Simulation summary

HSE06 on r2SCAN geometries predicts that an In atom (bonded to 6 O; 2.64 Å from the defect) at an O vacancy holding two H (charge +2; as one H on metal and a hydroxyl; the missing O was bonded to 2 In, 1 Ga and 1 Zn; nearest metals Ga at 1.7 Å, Zn at 2.0 Å, In at 2.6 Å, In at 2.9 Å and Ga at 3.1 Å) in low-density non-crystalline InGaZnO4 (mass density 5.53 g/cm³) (remark: such values missed their lab check, which had only other elements; a learned potential made the glass) has a ¹¹⁵In C_Q of -479 MHz.
HSE06 on r2SCAN geometries gives an In atom (neighbours O at 2.06, 2.07, 2.15, 2.21 and 2.38 Å; nearest metal In at 3.19 Å; 2.61 Å from the defect) at an O vacancy (charge +2; the missing O was bonded to 3 In and 1 Ga; nearest metals Ga at 2.1 Å, In at 2.2 Å, In at 2.6 Å, In at 2.6 Å and Ga at 3.3 Å) in a-In-Ga-O (cation ratio In:Ga = 2:1) (remark: such values missed their lab check, which had only other elements; a learned potential made the glass) a ¹¹⁵In C_Q of 387 MHz and an EFG asymmetry parameter η of 0.30.
DFT (r2SCAN) gives an In atom (bonded to 4 O; 3.78 Å from the defect) at interstitial H (charge -1; as H on metal; nearest metals In at 1.7 Å, In at 3.1 Å, In at 3.2 Å, Ga at 3.4 Å and Ga at 3.5 Å) in amorphous 2:2:1 indium-gallium-zinc oxide (remark: such values missed their lab check, which had only other elements; a learned potential made the glass; usually not the lowest form at this charge; includes a lasting rearrangement of the glass) a ¹¹⁵In C_Q of 241 MHz and an EFG asymmetry parameter η of 0.71.
HSE06 on r2SCAN geometries gives an In atom (neighbours O at 2.06, 2.11, 2.15, 2.21, 2.21 and 2.57 Å; nearest metal In at 3.20 Å; 2.77 Å from the defect) at interstitial H (charge +1; as a hydroxyl; nearest metals In at 2.6 Å, In at 2.6 Å, In at 2.8 Å, In at 2.8 Å and In at 3.5 Å) in glassy In2O3 (remark: such values missed their lab check, which had only other elements; a learned potential made the glass; the sign means little, as η is near 1) a ¹¹⁵In C_Q of 203 MHz and an EFG asymmetry parameter η of 0.97.
HSE06 on r2SCAN geometries predicts that an In atom (bonded to 6 O at 2.12 to 2.35 Å) in a-In-Zn-O (cation ratio In:Zn = 1:3) (sample 4, generated by quenching, no defect introduced) (remark: such values missed their lab check, which had only other elements; a learned potential made the glass; the sign means little, as η is near 1) has a ¹¹⁵In C_Q of 142 MHz.
LAK on r2SCAN geometries gives an In atom (bonded to 6 O at 2.12 to 2.31 Å) in amorphous 2:1:3 indium-gallium-zinc oxide (sample 2, generated by quenching, no defect introduced) (remark: such values missed their lab check, which had only other elements; a learned potential made the glass; the sign means little, as η is near 1) a ¹¹⁵In C_Q of 153 MHz.
LAK on r2SCAN geometries predicts that an In atom (bonded to 6 O; 2.63 Å from the defect) at interstitial H (charge +1; as a hydroxyl; nearest metals Zn at 2.4 Å, In at 2.5 Å, Zn at 2.5 Å, In at 2.6 Å and In at 2.6 Å) in amorphous 4:2:3 indium-gallium-zinc oxide (remark: such values missed their lab check, which had only other elements; a learned potential made the glass) has a ¹¹⁵In C_Q of -138 MHz.
LAK on r2SCAN geometries gives an In atom (bonded to 6 O at 2.09 to 2.35 Å) in amorphous 2:1:1 indium-gallium-zinc oxide (sample 5, generated by quenching, no defect introduced) (remark: such values missed their lab check, which had only other elements; a learned potential made the glass; the sign means little, as η is near 1) a ¹¹⁵In C_Q of 175 MHz.